{"formula": "MgCd2ZnS4", "sg": "R3m", "xc": "WC", "formation energy [eV per atom]": -0.88}